monoclinic GaAlP$_2$O$_8$ (C2, no. 5) by r2SCAN → specific heat capacity at constant volume c$_V$ (T = 298 K) 0.647 J/(g K)